Simulation summary

Task: estimate the r2SCAN+rVV10 result for La₆Sn₂TeSe₃ (C2/m).
Answer: density of states at the Fermi energy 0.38 per eV per atom